Calculated properties

K3CrW2O9 (P-3m1)
functional: r2SCAN+U
formation enthalpy: -2.30 eV per atom